DFT results

DFT-LDA run on cubic Al₁₂Mn (Im3̄, #204), Sn_Al defect, 1-in-24 replacement finished: density of states within about 0.4 eV of the Fermi level = 0.314 states/eV per atom